DFT results

compound & system & method & remark & quadrupole coupling C_Q of ¹¹⁵In [MHz] \\
\hline
amorphous In-Ga-Zn oxide (In:Ga:Zn = 2:1:1) & In atom (bonded to 6 O; 3.64 Å from the defect) at an O vacancy holding one H (charge -1; as H on metal; the missing O was bonded to 1 In and 2 Ga; nearest metals Ga at 1.8 Å, In at 2.1 Å, Ga at 2.7 Å, In at 3.2 Å and Zn at 3.3 Å) & LAK on r2SCAN geometries & such values missed their lab check, which had only other elements; a learned potential made the glass; it may ionize in a larger cell; metals trap two of the electrons, and in HSE06 such forms are almost never as stable as charge +1; includes a lasting rearrangement of the glass & 79 \\
a-InZnO (In:Zn = 2:1) & In atom (bonded to 6 O; 2.60 Å from the defect) at interstitial H (charge +1; as a hydroxyl; nearest metals In at 2.6 Å, In at 2.6 Å, Zn at 2.7 Å, Zn at 2.8 Å and Zn at 3.0 Å) & LAK on r2SCAN geometries & such values missed their lab check, which had only other elements; a learned potential made the glass; includes a lasting rearrangement of the glass & 232 \\